First-principles data

At the ωB97M-V/SMD//B3LYP-D4 level, the aqueous cleavage of the Si-N bond of SiF3-NHSiH3 (a cluster model of silicon nitride) by HF with H3PO4 (3 further explicit waters, etchant at 1 mol/L, its parts already together, associative path) (remark: this method missed its lab check; rough, as its top isn't a saddle; ωB97M-V's Si-N barriers are far below those from measured etch rates) shows a Gibbs energy barrier at 25 °C (largest rise from the reactants or any minimum reached first, even off the path) of 54.6 kJ/mol and a log10 of the Eyring rate per bond in s⁻¹ (25 °C, 1 mol/L of preassociated etchant) of 3.2.